Calculated properties

r2SCAN gives chalcopyrite ZnSiAs2 (I-42d) (+1.2% uniaxial strain along [001]) a hole effective mass m_h* harmonically averaged over directions of 0.220 m_0, an energy difference ΔE with respect to the unstrained lattice of 0.767 meV per atom and a longitudinal stress in uniaxial tension (+) or compression (−) of 1.010 GPa. PBEsol predicts that In1 Ni2 Ti2 (P4/mbm) has a density of states N(E) averaged over approximately E_F ± 0.2 eV of 0.645 states/eV per atom.